Simulation summary

1. oxidation of the Si–Ge bond in Si(OSiH₃)₃-GeH₃ (a cluster model of native-oxide-covered SiGe) by aqueous peracetic acid, 1 M etchant, +3 explicit H2O, multi-step oxidation: ωB97M-V/C-PCM//B3LYP-D4 (remark: this method missed its lab check) Gibbs free energy of association of the separated reactants into the reactant complex at 25 °C 36.7 kJ/mol, Gibbs free energy of the intermediate (adduct) relative to the separated reactants at 25 °C 90.1 kJ/mol, Gibbs energy of the second transition state relative to the separated reactants (Ge-O forms, Si-Ge breaks, O-O breaks and 2 H transfers, 25 °C) 100.9 kJ/mol, Gibbs free energy change from the separated reactants to the product complex at 25 °C -443.4 kJ/mol
2. aq. H₂O₂ oxidation of SiH₃-GeH₃ (Si-Ge bond, SiGe cluster model), 1 M etchant, +3 explicit H2O, multi-step oxidation: PBE0-D3(BJ)/SMD//B3LYP-D4 (remark: this method missed its lab check) Gibbs free energy of association of the separated reactants into the reactant complex at 25 °C 28.9 kJ/mol, Gibbs free energy of the intermediate (adduct) relative to the separated reactants at 25 °C 95.5 kJ/mol, ΔG(TS2) vs. separated reactants (Ge–O forming, Si–Ge and O–O breaking, H transfer, 25 °C) 120.7 kJ/mol, Gibbs free energy change from the separated reactants to the product complex at 25 °C -386.2 kJ/mol
3. aqueous cleavage of the Si-Si bond of Si(OH)-Si under the dimer of a nine-atom cage cut from Si(100) and capped with H (a cluster model of silicon) by water, direct mechanism in pure water, no adduct, 3 extra explicit H2O: ωB97M-V/C-PCM//B3LYP-D4 (remark: this method missed its lab check) Gibbs free energy of association of the separated reactants into the reactant complex at 25 °C 16.3 kJ/mol, free energy of the first transition state (Si–O bond formation, Si–Si bond breaking and hydrogen transfer) with respect to the isolated reactants at 25 °C 100.6 kJ/mol, intermediate free energy referenced to the free reactants (bond broken, entering group bonded to the centre, 25 °C) 92.6 kJ/mol, ΔG(separated reactants → TS2) at 25 °C with 2 H transfers in TS2 93.0 kJ/mol, Gibbs free energy change from the separated reactants to the product complex at 25 °C -75.2 kJ/mol
4. aqueous cleavage of the Si-Si bond of SiH3-SiH3 (a cluster model of silicon) by HF with H3O⁺, direct mechanism with no adduct intermediate, 3 additional explicit waters, preformed etchant complex at 1 mol/L: r2SCAN-D4/SMD//B3LYP-D4 (remark: this method missed its lab check) Gibbs free energy of association of the separated reactants into the reactant complex at 25 °C 30.1 kJ/mol, relative free energy of the TS (Si-F formation, Si-Si cleavage and 3 H transfers, separated reactants = 0, 25 °C) 133.5 kJ/mol, Gibbs free energy change from the separated reactants to the product complex at 25 °C -40.8 kJ/mol